{"compound": "Ga2AlAs3", "space_group": "P3m1, trigonal", "method": "GFN1-xTB (tight binding)", "remark": "without LO-TO splitting", "top zone-centre optical mode [cm-1]": 329}
{"compound": "Hg6S5Se", "space_group": "P-4m2, tetragonal", "method": "PBE+D3(BJ)", "remark": "without LO-TO splitting", "top zone-centre optical mode [cm-1]": 263}
{"compound": "ordered InP0.5As0.5", "space_group": "P-4m2, tetragonal", "method": "GGA-PBEsol", "remark": "without LO-TO splitting", "top zone-centre optical mode [cm-1]": 311}
{"compound": "wurtzite CdSe", "space_group": "P63mc", "method": "DFT-LDA", "remark": "without LO-TO splitting", "top zone-centre optical mode [cm-1]": 195}
{"compound": "SnGeSe4", "space_group": "P21/c", "method": "PET-OMat-S (machine-learned potential)", "remark": "without LO-TO splitting", "top zone-centre optical mode [cm-1]": 234}
{"compound": "Sr2SbCl", "space_group": "P3m1, trigonal", "method": "PET-OMat-S (machine-learned potential)", "remark": "without LO-TO splitting", "top zone-centre optical mode [cm-1]": 168}
{"compound": "VZr2TaSi4", "space_group": "Pmmm, orthorhombic", "method": "PET-OMAD-S (machine-learned potential)", "remark": "without LO-TO splitting", "top zone-centre optical mode [cm-1]": 376}
{"compound": "SrSe", "space_group": "Fm-3m, cubic", "system": "cell parameters taken from CaSe", "method": "GGA-PBEsol", "remark": "without LO-TO splitting", "top zone-centre optical mode [cm-1]": 185}
{"compound": "AlBNSb", "space_group": "Pmm2", "method": "PET-OMat-S (machine-learned potential)", "remark": "without LO-TO splitting", "top zone-centre optical mode [cm-1]": 888}
{"compound": "LiInPtSn", "space_group": "F-43m, cubic", "method": "GGA-PBEsol", "remark": "without LO-TO splitting", "top zone-centre optical mode [cm-1]": 279}
{"compound": "PdPtSbP", "space_group": "P3m1", "method": "PET-OMAD-S (machine-learned potential)", "remark": "without LO-TO splitting", "top zone-centre optical mode [cm-1]": 212}
{"compound": "Ti5C2N3", "space_group": "R-3m, rhombohedral", "method": "MACE-MPA-0 (machine-learned potential)", "remark": "without LO-TO splitting", "top zone-centre optical mode [cm-1]": 646}